HSE06 gives a Cl interstitial (Clᵢ) in diamond cubic elemental silicon (space group No. 227) (in its lowest form at each charge) a ΔEf (q = 0) at a hydrostatic volume change ΔV/V0 = -1.5% of 168 meV, a ΔEf (q = 0) at a hydrostatic volume change ΔV/V0 = +1.5% of -166 meV, a formation energy shift for q = 0 under -2% in-plane biaxial strain on (001), energetically preferred orientation of 242 meV, a ΔE_form (-1% strain, uniaxial stress ∥ [110], q = 0, most stable orientation) of -4 meV and a ΔE_form (+1% strain, uniaxial stress ∥ [110], q = 0, most stable orientation) of -131 meV.
r²SCAN+rVV10 on r²SCAN geometries gives one impact of a neutral 15 eV He atom on bare W(100) slab (incident along the normal, on a line that passes 0.35 Å from W 1.5 Å below the top and 1.87 Å from W 3.1 Å below the top, slab at 0 K, at the moment of the greatest force on the projectile) (remark: not checked against measurements; one trajectory, not a mean) a potential energy V (zero for the slab at rest with the projectile far away) of 13.14 eV.
r²SCAN on r²SCAN+rVV10 geometries gives one NH3 molecule in SiO₂ glass (at one cell's lowest site, centred 2.28 Å from the nearest atom of the undisturbed glass, closest contact N to Si 2.03 Å) (remark: not checked against measurements; a learned potential made the glass) an insertion energy (from the gas phase, negative when bound) of -0.52 eV.
scalar-relativistic CCSD(T) gives an isolated pair of neutral Mo and Tc atoms (lowest electronic state found, classical scattering by the repulsive part of the potential, by centre-of-mass energy) (remark: not checked against measurements; less sure, as one determinant describes the pair poorly) a momentum transfer cross-section σmt at a collision energy of 100 eV of 4.34 Å², a momentum transfer cross-section σmt at a collision energy of 300 eV of 2.96 Å², a momentum transfer cross-section σmt at a collision energy of 1000 eV of 1.75 Å² and a momentum transfer cross-section σmt at a collision energy of 3000 eV of 0.931 Å².